Simulation summary

crystal, system, theory, remark, result
hydrogen-terminated silicon (111) with one hydrogen atom on every surface atom, "band of the rock of CH2 bonded to C and N (mixed with the rock of CH3 bonded to C; 3 modes per cell) at the reacting site after the step Si-H* + Hf(NEtMe)4 → Si-Hf(NEtMe)3* + HNEtMe, 1.2 nm² cell", r2SCAN+rVV10, "not checked against measurements; this method's intensities are noisy on Si and Ge, and weak ones by twofold or more; the product may have lower forms", IR intensity per cell from the dynamic dipole normal to the surface 0.2 km/mol
α-cristobalite SiO2(101) with 4.9 single silanols per nm², "band of the bend of CH bonded to two C and Hf (the 2nd highest in wavenumber of 6 such; one mode per cell) at the reacting site after the step O-Hf(C5H5)(NMe2)2* → O-HfH(C5H5)(NMe2)* + MeN=CH2 (earlier: HfCp(NMe2)3 binds at O-H and loses NMe2 as HNMe2), 1.6 nm² cell", DFT-PBEsol, "not checked against measurements; the product may have lower forms; rough, from few k-points", sum of the two in-plane components of the infrared intensity per cell 0.5 km/mol